DFT results

r2SCAN meta-GGA gives Au4Mn (I4/mmm) a minimum manganese–gold bond distance d_min of 2.76 Å and an Au–Au nearest-neighbor distance of 2.89 Å. r2SCAN meta-GGA predicts that Sc5Ni4Ga (P4/mmm) has a minimum scandium–nickel bond distance d_min of 2.71 Å and a minimum scandium–gallium bond distance d_min of 2.88 Å. r2SCAN meta-GGA gives Pt4HfLa2Ge3 (P-4m2) a minimum platinum–germanium bond distance d_min of 2.47 Å, a minimum hafnium–platinum bond distance d_min of 2.64 Å and a minimum lanthanum–germanium bond distance d_min of 3.30 Å. r2SCAN meta-GGA gives Zn8Ag3Ca (P3m1) a Zn–Zn nearest-neighbor distance of 2.50 Å, a minimum silver–zinc bond distance d_min of 2.92 Å and a minimum calcium–zinc bond distance d_min of 2.99 Å. r²SCAN+rVV10 predicts that MnLa7Br12 (P-1) has a minimum lanthanum–manganese bond distance d_min of 2.78 Å and a minimum lanthanum–bromine bond distance d_min of 2.99 Å. r2SCAN meta-GGA gives VLaGe3 (P63/mmc) a Ge–Ge nearest-neighbor distance of 2.56 Å, a minimum vanadium–germanium bond distance d_min of 2.58 Å and a minimum lanthanum–germanium bond distance d_min of 3.15 Å. r2SCAN meta-GGA predicts that KNa2ZrF8 (P2/m) has a F–F nearest-neighbor distance of 2.00 Å, a minimum zirconium–fluorine bond distance d_min of 2.01 Å, a minimum sodium–fluorine bond distance d_min of 2.23 Å and a minimum potassium–fluorine bond distance d_min of 2.64 Å. r²SCAN+U+rVV10 gives MoRb2Br5Cl (Fmm2) a minimum molybdenum–chlorine bond distance d_min of 2.38 Å, a minimum molybdenum–bromine bond distance d_min of 2.53 Å and a minimum rubidium–bromine bond distance d_min of 3.59 Å. r²SCAN+rVV10 gives La2ZnSnSe5 (Cmc21) a minimum zinc–selenium bond distance d_min of 2.43 Å, a minimum tin–selenium bond distance d_min of 2.88 Å and a minimum lanthanum–selenium bond distance d_min of 3.05 Å. r2SCAN meta-GGA predicts that Au6Pt6Sr (Immm) has a Pt–Pt nearest-neighbor distance of 2.70 Å, a minimum platinum–gold bond distance d_min of 2.74 Å and a minimum strontium–gold bond distance d_min of 3.08 Å. r2SCAN meta-GGA predicts that ZnPt2Mg (P4/mmm) has a minimum magnesium–platinum bond distance d_min of 2.70 Å and a minimum platinum–zinc bond distance d_min of 2.70 Å. r2SCAN meta-GGA predicts that Al2Pd3Nb (P4/mmm) has a minimum palladium–aluminum bond distance d_min of 2.58 Å and a minimum niobium–palladium bond distance d_min of 2.89 Å. r2SCAN meta-GGA gives Ti2NbN (R-3m) a minimum titanium–nitrogen bond distance d_min of 2.08 Å and a Nb–Nb nearest-neighbor distance of 2.96 Å. r2SCAN meta-GGA predicts that Ni10TaCa (Pmmm) has a Ni–Ni nearest-neighbor distance of 2.29 Å, a minimum tantalum–nickel bond distance d_min of 2.59 Å and a minimum calcium–nickel bond distance d_min of 2.80 Å. r2SCAN meta-GGA gives Ru3MgLa2Sr2O12 (P21/c) a minimum ruthenium–oxygen bond distance d_min of 1.96 Å, a minimum magnesium–oxygen bond distance d_min of 2.01 Å, a minimum lanthanum–oxygen bond distance d_min of 2.31 Å and a minimum strontium–oxygen bond distance d_min of 2.47 Å. r²SCAN+U gives CoAcRbO4 (P21/m) a minimum cobalt–oxygen bond distance d_min of 1.78 Å, a minimum actinium–oxygen bond distance d_min of 2.52 Å and a minimum rubidium–oxygen bond distance d_min of 3.02 Å. r²SCAN+rVV10 predicts that yellow InCl has a minimum indium–chlorine bond distance d_min of 2.85 Å. r2SCAN meta-GGA predicts that GaNi9Hf2 (P4/mmm) has a minimum nickel–gallium bond distance d_min of 2.48 Å, a Ni–Ni nearest-neighbor distance of 2.48 Å and a minimum hafnium–nickel bond distance d_min of 2.59 Å. r2SCAN meta-GGA predicts that Ag3Bi3ZrS8 (R-3m) has a minimum zirconium–sulfur bond distance d_min of 2.60 Å, a minimum silver–sulfur bond distance d_min of 2.75 Å and a minimum bismuth–sulfur bond distance d_min of 2.82 Å. r²SCAN+rVV10 predicts that NpGaCs2Br6 (C2/m) has a minimum neptunium–bromine bond distance d_min of 2.88 Å, a minimum gallium–bromine bond distance d_min of 2.99 Å and a minimum cesium–bromine bond distance d_min of 3.58 Å. r2SCAN meta-GGA predicts that IrCo5Fe2 (I4/mmm) has a minimum iron–cobalt bond distance d_min of 2.43 Å, a Co–Co nearest-neighbor distance of 2.52 Å and a minimum cobalt–iridium bond distance d_min of 2.52 Å. r²SCAN+U+rVV10 predicts that TiInMgCl6 (Cc) has a minimum titanium–chlorine bond distance d_min of 2.43 Å, a minimum magnesium–chlorine bond distance d_min of 2.48 Å and a minimum indium–chlorine bond distance d_min of 3.09 Å. r²SCAN+rVV10 gives Ba3SbAs (P21/c) a minimum barium–arsenic bond distance d_min of 3.18 Å and a minimum barium–antimony bond distance d_min of 3.48 Å. r2SCAN meta-GGA gives Sn4In5Sr2 (C2/m) a minimum indium–tin bond distance d_min of 2.95 Å and a minimum strontium–tin bond distance d_min of 3.36 Å. r²SCAN+rVV10 predicts that C11H17N5O (P-1) has a minimum hydrogen–nitrogen bond distance d_min of 1.03 Å, a minimum carbon–hydrogen bond distance d_min of 1.09 Å, a minimum carbon–oxygen bond distance d_min of 1.24 Å, a N–N nearest-neighbor distance of 1.29 Å and a minimum carbon–nitrogen bond distance d_min of 1.32 Å. r2SCAN meta-GGA predicts that FeRh12Ir3 (P4/mmm) has a minimum iron–rhodium bond distance d_min of 2.68 Å, a Rh–Rh nearest-neighbor distance of 2.68 Å and a minimum rhodium–iridium bond distance d_min of 2.69 Å. r2SCAN meta-GGA gives NiTb2As2 (P63/mmc) a minimum nickel–arsenic bond distance d_min of 2.36 Å and a minimum terbium–arsenic bond distance d_min of 2.90 Å. r2SCAN meta-GGA gives MnCeTlS3 (Pnma) a minimum manganese–sulfur bond distance d_min of 2.36 Å, a minimum cerium–sulfur bond distance d_min of 2.88 Å and a minimum thallium–sulfur bond distance d_min of 3.10 Å. r²SCAN+rVV10 gives U2Tl3LiSe6 (C2/m) a minimum uranium–selenium bond distance d_min of 2.82 Å, a minimum lithium–selenium bond distance d_min of 2.87 Å and a minimum thallium–selenium bond distance d_min of 3.25 Å. r²SCAN+rVV10 gives C10H24AlN3 (P-1) a minimum hydrogen–carbon bond distance d_min of 1.09 Å, a minimum nitrogen–carbon bond distance d_min of 1.43 Å and a minimum aluminum–carbon bond distance d_min of 1.99 Å. r2SCAN meta-GGA predicts that Ir2TaHf (P4/mmm) has a minimum tantalum–iridium bond distance d_min of 2.77 Å and a minimum hafnium–iridium bond distance d_min of 2.86 Å. r2SCAN meta-GGA predicts that AuRb3Si4 (Pmmn) has a Si–Si nearest-neighbor distance of 2.39 Å, a minimum gold–silicon bond distance d_min of 2.52 Å and a minimum rubidium–gold bond distance d_min of 3.45 Å.